Calculations on a neutral B atom on In's site in clean InN(0001)-(2×2) with In adatoms (1.30 nm² supercell) with r2SCAN+rVV10 (remark: its electronic state is in doubt) yield a mean B–host bond distance with B in the 3rd atomic layer of 1.66 Å.
With r2SCAN+rVV10 with HSE06 band edges, we obtain for Nb on Bi's site in rhombohedral Bi2Se3 (R-3m) (remark: spin-orbit coupling matters here, and is left out; less sure for a partly filled d or f shell; this method missed its lab check) a (+/2+) charge transition level above the VBM of 0.67 eV and a (+/2+) charge transition level below the CBM of 0.14 eV.